Simulation summary

PBEsol run on intermetallic CoAgNi2 [P6/mmm, no. 191], using the CoAgCu2 cell parameters finished: net magnetic moment μ = 0.81 μ_B/atom
PBEsol run on Cs4As3Cl3 [Cm] (remark: doubtful) finished: hole effective mass (harmonic mean over directions) = 5.593 m_e
PBEsol run on LiNbSe3 [R-3c], at 16 GPa finished: length of lattice vector a = 6.517 Å, c lattice constant = 15.02 Å, crystallographic density Dx = 6.071 g cm⁻³, average distance from each atom to its closest neighbor = 2.344 Å, ⟨dNN⟩ (Se site, 3-fold coordination) = 2.405 Å
EAM (force field) run on intermetallic TiW [Cmmm, no. 65] finished: lowest ω_opt(Γ) (< 0 if imaginary) = 99.54 cm^-1
LDA run on NbZrN2 [P-6m2] finished: volume per atom = 10.9 Å3/atom
r2SCAN run on BiSbTe3, atomically thin sheet (remark: doubtful) finished: electron affinity (EA) = 4.32 eV
r2SCAN run on NiAs-type nickel(II) telluride [P63/mmc, no. 194] (remark: doubtful) finished: N(E) within ~0.2 eV of EF = 0.548 states/eV per atom
GW (G0W0@PBE) run on titanium orthosilicate [Cmmm, no. 65] finished: calculated min. direct gap = 2.783 eV